Simulation summary

According to r²SCAN, stannite SnZnCu$_{2}$Se$_{4}$ has an E$_{f}$ of -0.5 eV per atom. In experiments on SnZnCu2Se4 (I-4), the formation enthalpy is -391.91 kJ/mol (298 K, calorimetry from elements).
According to LAK, the Ru-Ni-Al compound Ru$_{3}$Ni$_{2}$Al$_{5}$ [P2/m, no. 10] (remark: doubtful: it includes the strain energy of another functional's geometry) has an E$_{f}$ of -0.8 eV per atom.
At the GGA-PBEsol level, CdZn7Te8 [P3m1] shows an E$_{f}$ of -0.4 eV per atom.
At the r²SCAN level, Al2CuPTe2 [I-4m2] shows an E$_{f}$ of -0.5 eV per atom.